Relaxed structures from a DFT study of the reaction Ir(MeCp)(cod)* → Ir(cyclo[C(CH2)CHCHCHCH])(cod)* + H* on Ir(111) precovered with 3.7 NH per nm²

They can include metastable forms and reference structures, such as a clean host or a free molecule. Learned potentials proposed many of the starting structures, and made any amorphous part.

A slab (H6Ir150N6), relaxed in rev-vdW-DF2 with the first 100 atoms held:
162
Lattice="13.643 0 0 -6.8215 11.8152 0 0 0 32.5" pbc="T T F"
Ir 1.364 0.788 6
Ir 4.093 0.788 6
Ir 6.821 0.788 6
Ir 9.55 0.788 6
Ir 12.279 0.788 6
Ir 0 3.151 6
Ir 2.729 3.151 6
Ir 5.457 3.151 6
Ir 8.186 3.151 6
Ir 10.914 3.151 6
Ir -1.364 5.514 6
Ir 1.364 5.514 6
Ir 4.093 5.514 6
Ir 6.822 5.514 6
Ir 9.55 5.514 6
Ir -2.729 7.877 6
Ir 0 7.877 6
Ir 2.729 7.877 6
Ir 5.457 7.877 6
Ir 8.186 7.877 6
Ir -4.093 10.24 6
Ir -1.364 10.24 6
Ir 1.364 10.24 6
Ir 4.093 10.24 6
Ir 6.822 10.24 6
Ir 0 0 8.228
Ir 2.729 0 8.228
Ir 5.457 0 8.228
Ir 8.186 0 8.228
Ir 10.914 0 8.228
Ir -1.364 2.363 8.228
Ir 1.364 2.363 8.228
Ir 4.093 2.363 8.228
Ir 6.822 2.363 8.228
Ir 9.55 2.363 8.228
Ir -2.729 4.726 8.228
Ir 0 4.726 8.228
Ir 2.729 4.726 8.228
Ir 5.457 4.726 8.228
Ir 8.186 4.726 8.228
Ir -4.093 7.089 8.228
Ir -1.364 7.089 8.228
Ir 1.364 7.089 8.228
Ir 4.093 7.089 8.228
Ir 6.821 7.089 8.228
Ir -5.457 9.452 8.228
Ir -2.729 9.452 8.228
Ir 0 9.452 8.228
Ir 2.729 9.452 8.228
Ir 5.457 9.452 8.228
Ir 0 1.575 10.456
Ir 2.729 1.575 10.456
Ir 5.457 1.575 10.456
Ir 8.186 1.575 10.456
Ir 10.914 1.575 10.456
Ir -1.364 3.938 10.456
Ir 1.364 3.938 10.456
Ir 4.093 3.938 10.456
Ir 6.822 3.938 10.456
Ir 9.55 3.938 10.456
Ir -2.729 6.301 10.456
Ir 0 6.301 10.456
Ir 2.729 6.301 10.456
Ir 5.457 6.301 10.456
Ir 8.186 6.301 10.456
Ir -4.093 8.665 10.456
Ir -1.364 8.665 10.456
Ir 1.364 8.665 10.456
Ir 4.093 8.665 10.456
Ir 6.821 8.665 10.456
Ir -5.457 11.027 10.456
Ir -2.729 11.027 10.456
Ir 0 11.027 10.456
Ir 2.729 11.027 10.456
Ir 5.457 11.027 10.456
Ir 1.364 0.788 12.684
Ir 4.093 0.788 12.684
Ir 6.821 0.788 12.684
Ir 9.55 0.788 12.684
Ir 12.279 0.788 12.684
Ir 0 3.151 12.684
Ir 2.729 3.151 12.684
Ir 5.457 3.151 12.684
Ir 8.186 3.151 12.684
Ir 10.914 3.151 12.684
Ir -1.364 5.514 12.684
Ir 1.364 5.514 12.684
Ir 4.093 5.514 12.684
Ir 6.822 5.514 12.684
Ir 9.55 5.514 12.684
Ir -2.729 7.877 12.684
Ir 0 7.877 12.684
Ir 2.729 7.877 12.684
Ir 5.457 7.877 12.684
Ir 8.186 7.877 12.684
Ir -4.093 10.24 12.684
Ir -1.364 10.24 12.684
Ir 1.364 10.24 12.684
Ir 4.093 10.24 12.684
Ir 6.822 10.24 12.684
Ir 2.731 0 14.906
Ir 5.456 0.001 14.864
Ir 8.186 0.002 14.911
Ir 10.911 0.002 14.871
Ir 13.638 0 14.901
Ir 12.28 2.349 14.914
Ir 1.365 2.361 14.881
Ir 4.095 2.355 14.928
Ir 6.807 2.361 14.914
Ir 9.555 2.365 14.907
Ir 0.003 4.732 14.907
Ir 2.737 4.727 14.914
Ir 5.459 4.727 14.862
Ir 8.183 4.728 14.908
Ir 10.911 4.726 14.891
Ir -1.365 7.08 14.9
Ir 1.364 7.089 14.869
Ir 4.092 7.082 14.907
Ir 6.827 7.079 14.912
Ir 9.548 7.088 14.896
Ir -5.459 9.455 14.896
Ir -2.723 9.459 14.9
Ir 0 9.452 14.91
Ir 2.729 9.452 14.907
Ir 5.453 9.455 14.896
Ir 5.446 1.561 17.128
Ir 8.191 1.628 17.065
Ir 10.923 1.633 17.145
Ir -1.321 3.91 17.081
Ir 1.364 3.956 17.072
Ir 2.732 6.3 17.148
Ir -1.412 8.631 17.057
Ir 4.132 8.646 17.066
Ir -4.101 8.725 17.076
Ir 6.826 8.671 17.07
Ir -0.014 1.605 17.169
Ir 2.724 1.608 17.166
Ir 4.041 3.916 17.152
Ir 6.829 3.903 17.165
Ir 9.544 3.914 17.17
Ir -2.694 6.321 17.178
Ir -0.062 6.274 17.159
Ir 8.191 6.348 17.164
Ir 5.459 6.352 17.152
Ir 1.36 8.718 17.174
Ir -5.466 11 17.169
Ir -2.731 10.987 17.164
Ir 0.05 10.999 17.182
Ir 2.676 11.001 17.176
Ir 5.468 10.989 17.163
N 10.902 0.014 18.354
N 1.353 0.79 18.402
N 5.443 4.735 18.359
N 9.559 5.523 18.395
N 1.335 7.094 18.364
N -1.351 11.798 18.385
H 10.907 0.023 19.378
H 1.348 0.768 19.426
H 5.44 4.746 19.383
H 9.563 5.52 19.419
H 1.33 7.09 19.388
H -1.351 11.805 19.409
